Calculated properties

MACE-MPA-0 (machine-learned potential) predicts that C11b AlCr₂ (space group I4/mmm, No. 139) (biaxially strained by -0.8% in the (110) plane) (remark: without LO-TO splitting) has a highest Γ-point phonon frequency of 354 1/cm.
PBEsol gives Ga₂Mg₂Ca (space group I4/mmm, No. 139) a near-Fermi-level density of states (DOS, window half-width ≈ 0.2 eV) of 0.488 states/eV per atom.
vdW-DF-cx predicts that AgPt₂Sc (space group I4/mmm, No. 139) (constrained to the ScPt₂Zn lattice) has a near-Fermi-level density of states (DOS, window half-width ≈ 0.2 eV) of 0.310 states/eV per atom and an average Fermi velocity of 6.432 10⁵ m/s.
BEEF-vdW predicts that Cs₂H₂SeS (space group Pm, No. 6) has an excess enthalpy over a mechanical mixture of P21/m CsHS and P21/m CsHSe of 2.772 meV per atom.
HSE06 gives Pb₃HgS₃Se (space group Pmmm, No. 47) an atomic volume of 25.8 Å³/atom.
r²SCAN predicts that RbAgTl2BrCl3 (space group Pm) (on the lattice of RbKTl2BrCl3) has a lowest Γ-point phonon frequency excluding acoustic modes (imaginary reported as negative) of 17.69 1/cm, an average high-frequency dielectric constant of 3.292 and a directionally averaged long-wavelength refractive index of 1.815.
WC gives La₂AsO₂ (space group I4/mmm, No. 139) a near-Fermi-level density of states (DOS, window half-width ≈ 0.2 eV) of 0.215 states/eV per atom.
MACE-MPA-0 (machine-learned potential) predicts that BiYO₄ (space group I4₁/amd, No. 141) has a lowest Γ-point phonon frequency excluding acoustic modes (imaginary reported as negative) of 10.28 1/cm.